Q: What does r²SCAN give for C-doped CoSi$_2$/Si(001) interface, 7-fold model (C on Si site) (1.69×10¹⁴ per cm²) (remark: another sort of site lies lower; an idealized interface; this method failed its lab check)?
A: The electron barrier is 0.53 eV and the hole barrier is 0.24 eV.